With HSE06 on r2SCAN geometries, we obtain for an O atom (bonded to 1 Ga and 2 Zn; 3.04 Å from the defect) at an O vacancy (charge +2; the missing O was bonded to 1 In and 3 Zn; nearest metals Zn at 2.2 Å, In at 2.2 Å, Zn at 2.4 Å, Zn at 2.5 Å and Zn at 3.3 Å) in amorphous InGaZnO4 (remark: such values missed their lab check; a learned potential made the glass) a ¹⁷O quadrupolar coupling constant C_Q of 4.91 MHz.